Simulation summary

| formula | space group | system | functional | remark | result |
|---|---|---|---|---|---|
| KTlBiH | P3m1 | - | vdW-DF2 | - | shear modulus (Hill average) 7.47 GPa; Young's modulus (Hill average) 19.05 GPa; elastic constant C11 34.81 GPa; elastic constant C12 16.26 GPa; elastic constant C13 7.28 GPa; elastic constant C33 13.76 GPa |
| Cd1 K1 N3 O6 | R3, no. 146 | - | SevenNet-l3i5 (machine-learned potential) | - | shear modulus (Hill average) 8.76 GPa; Young's modulus (Hill average) 23.69 GPa; elastic constant C11 36.66 GPa; elastic constant C12 18.81 GPa; elastic constant C13 24.21 GPa; elastic constant C33 33.73 GPa |
| Ni1 S4 Ti2 | C2/m, no. 12 | - | MACE-MPA-0 (machine-learned potential) | - | shear modulus (Hill average) 51.13 GPa; Young's modulus (Hill average) 129.4 GPa; Poisson's ratio (Hill average) 0.265; longitudinal speed of sound in a polycrystal 6.213 km/s; transverse speed of sound in a polycrystal 3.513 km/s; elastic Debye temperature 459.9 K |
| Co3 Fe2 Pd4 | C2/m, no. 12 | - | EAM (force field) | - | shear modulus (Hill average) 55.74 GPa; Young's modulus (Hill average) 151.9 GPa; Poisson's ratio (Hill average) 0.362; longitudinal speed of sound in a polycrystal 5.054 km/s; transverse speed of sound in a polycrystal 2.349 km/s; elastic Debye temperature 334.6 K |
| C5H13Cl3N2Cd | P2_1, no. 4 | - | SevenNet-0+D3(BJ) (machine-learned potential) | - | shear modulus (Hill average) 3.95 GPa; Young's modulus (Hill average) 10.90 GPa; Poisson's ratio (Hill average) 0.381 |
| Ag4 Ge3 Sr1 | P4/mmm, no. 123 | - | MACE-MPA-0 (machine-learned potential) | - | shear modulus (Hill average) 22.10 GPa; Young's modulus (Hill average) 59.12 GPa; elastic constant C11 100.2 GPa; elastic constant C12 30.75 GPa; elastic constant C13 48.09 GPa; elastic constant C33 92.76 GPa |
| Mo1 Nb2 Ta1 W4 | R-3m, no. 166 | - | MACE-MPA-0 (machine-learned potential) | - | shear modulus (Hill average) 105.3 GPa; Young's modulus (Hill average) 282.8 GPa; elastic constant C11 434.7 GPa; elastic constant C12 221.8 GPa; elastic constant C13 246.7 GPa; elastic constant C33 391.4 GPa |
| Al1 Hf1 Ni1 Pd1 | P-6m2, no. 187 | - | PET-OMat-S (machine-learned potential) | - | shear modulus (Hill average) 57.52 GPa; Young's modulus (Hill average) 153.1 GPa; elastic constant C11 230.6 GPa; elastic constant C12 121.5 GPa; elastic constant C13 99.60 GPa; elastic constant C33 253.1 GPa |
| F6 Mg1 Rb2 Zn1 | Fm-3m, no. 225 | - | PBEsol | - | shear modulus (Hill average) 40.63 GPa; Young's modulus (Hill average) 103.4 GPa; elastic constant C11 124.7 GPa; elastic constant C12 51.10 GPa; elastic constant C44 43.41 GPa |
| Cd1 Pb5 S3 Se3 | P4/mmm, no. 123 | - | LDA | - | shear modulus (Hill average) 33.06 GPa; Young's modulus (Hill average) 84.29 GPa; elastic constant C11 105.6 GPa; elastic constant C12 62.46 GPa; elastic constant C13 18.44 GPa; elastic constant C33 152.0 GPa |
| C2 N2 V1 W3 | P3m1, no. 156 | - | PET-OMat-S (machine-learned potential) | - | shear modulus (Hill average) 229.6 GPa; Young's modulus (Hill average) 566.3 GPa; elastic constant C11 629.2 GPa; elastic constant C12 205.1 GPa; elastic constant C13 187.6 GPa; elastic constant C33 777.3 GPa |
| Ag1 Co2 Cu1 | P4mm, no. 99 | - | PET-OMat-S (machine-learned potential) | - | shear modulus (Hill average) 51.49 GPa; Young's modulus (Hill average) 137.2 GPa; elastic constant C11 218.6 GPa; elastic constant C12 76.30 GPa; elastic constant C13 118.9 GPa; elastic constant C33 162.5 GPa |
| C5 Cr1 Sn4 | P3m1, no. 156 | - | PET-OMat-S (machine-learned potential) | - | shear modulus (Hill average) 78.69 GPa; Young's modulus (Hill average) 195.9 GPa; elastic constant C11 256.9 GPa; elastic constant C12 78.77 GPa; elastic constant C13 53.30 GPa; elastic constant C33 268.3 GPa |
| Sr3CuTiO6 | C2/c | - | PET-OMat-S (machine-learned potential) | - | shear modulus (Hill average) 52.55 GPa; Young's modulus (Hill average) 133.1 GPa; Poisson's ratio (Hill average) 0.267; longitudinal speed of sound in a polycrystal 5.722 km/s; transverse speed of sound in a polycrystal 3.228 km/s; elastic Debye temperature 442.8 K |
| La4 Sn3 | R-3, no. 148 | - | PET-OMAD-S (machine-learned potential) | doubtful: it relaxed to a cell whose proportions differ from the given one's by over 8% | shear modulus (Hill average) 14.84 GPa; Young's modulus (Hill average) 40.06 GPa; elastic constant C11 79.63 GPa; elastic constant C12 34.41 GPa; elastic constant C13 38.61 GPa; elastic constant C33 42.57 GPa |
| MnGeN2 | P63/mmc | - | SevenNet-l3i5 (machine-learned potential) | - | shear modulus (Hill average) 50.67 GPa; Young's modulus (Hill average) 131.8 GPa; elastic constant C11 136.2 GPa; elastic constant C12 71.01 GPa; elastic constant C13 90.38 GPa; elastic constant C33 281.3 GPa |
| Ba2 N2 Ru1 | I4/mmm, no. 139 | - | r2SCAN | doubtful: differences from other cells or methods may come from unequal k-meshes, smearings or other settings | shear modulus (Hill average) 25.83 GPa; Young's modulus (Hill average) 67.95 GPa; elastic constant C11 96.56 GPa; elastic constant C12 42.53 GPa; elastic constant C13 39.84 GPa; elastic constant C33 115.1 GPa |
| Ba1 O8 P2 Si1 | C2/m, no. 12 | - | MACE-MPA-0 (machine-learned potential) | - | shear modulus (Hill average) 54.24 GPa; Young's modulus (Hill average) 132.7 GPa; Poisson's ratio (Hill average) 0.224; longitudinal speed of sound in a polycrystal 6.355 km/s; transverse speed of sound in a polycrystal 3.791 km/s; elastic Debye temperature 530.9 K |
| Fe1 Ir3 Pd3 | Cm, no. 8 | - | PET-OMat-S (machine-learned potential) | not the ground state | shear modulus (Hill average) 99.49 GPa; Young's modulus (Hill average) 229.5 GPa; Poisson's ratio (Hill average) 0.154; longitudinal speed of sound in a polycrystal 3.949 km/s; transverse speed of sound in a polycrystal 2.526 km/s; elastic Debye temperature 339.0 K |
| Ag2 Au1 Bi4 | C2/m, no. 12 | on the lattice of AuAg2Sn4 | PET-OMAD-S (machine-learned potential) | - | shear modulus (Hill average) 12.08 GPa; Young's modulus (Hill average) 35.08 GPa; Poisson's ratio (Hill average) 0.452; longitudinal speed of sound in a polycrystal 3.236 km/s; transverse speed of sound in a polycrystal 0.960 km/s; elastic Debye temperature 115.2 K |
| Hf2 N7 Ti3 W2 | R3m, no. 160 | - | PET-OMat-S (machine-learned potential) | - | shear modulus (Hill average) 116.4 GPa; Young's modulus (Hill average) 307.4 GPa; elastic constant C11 424.5 GPa; elastic constant C12 189.9 GPa; elastic constant C13 239.2 GPa; elastic constant C33 386.9 GPa |
| CsCuAs | C2/m | - | PET-OMAD-S (machine-learned potential) | - | shear modulus (Hill average) 9.16 GPa; Young's modulus (Hill average) 24.34 GPa; Poisson's ratio (Hill average) 0.328; longitudinal speed of sound in a polycrystal 2.666 km/s; transverse speed of sound in a polycrystal 1.348 km/s; elastic Debye temperature 145.1 K |
| Fe6 N1 Sc2 | P4/mmm, no. 123 | - | PET-OMat-S (machine-learned potential) | - | shear modulus (Hill average) 53.23 GPa; Young's modulus (Hill average) 139.9 GPa; elastic constant C11 204.8 GPa; elastic constant C12 70.64 GPa; elastic constant C13 99.60 GPa; elastic constant C33 180.0 GPa |
| C2 La1 Zr1 | R-3m, no. 166 | - | SevenNet-l3i5 (machine-learned potential) | - | shear modulus (Hill average) 67.50 GPa; Young's modulus (Hill average) 177.3 GPa; elastic constant C11 242.6 GPa; elastic constant C12 90.98 GPa; elastic constant C13 120.8 GPa; elastic constant C33 291.4 GPa |